1. MgAlNO (space group Pca21), Ga substituting for Al, 12.5% Ga: HSE06 a-axis length 5.533 Å, b lattice parameter 6.363 Å, c-axis lattice parameter 5.076 Å, average of the 4 shortest interatomic distances from the doping site 1.927 Å, per-atom volume change ΔV/V0 0.722 %